First-principles data

formula	space group	system	theory	remark	result
(11-20) rhombohedral BaCuPdSi surface	R3m	d_slab = 6.3 Å	MS1	-	calculated band-gap energy 0.00 eV
monoclinic ordered Hf0.25Zr0.5Ti0.25Te2	P2/m	nanosheet, layer count 1	rVV10	-	E_f -0.64 eV/atom
hexagonal ordered Ta0.5Nb0.5C	P-6m2	point defect Si_C (next to 3 Nb and 2 Ta), 1/16 substitution	DFT (PBEsol)	doubtful	substitution energy E_sub 3.09 eV
1T-Se2Ti	P-3m1	-	rev-vdW-DF2	-	mean density of states in a window of roughly ±0.4 eV centred on E_F 0.348 states/eV per atom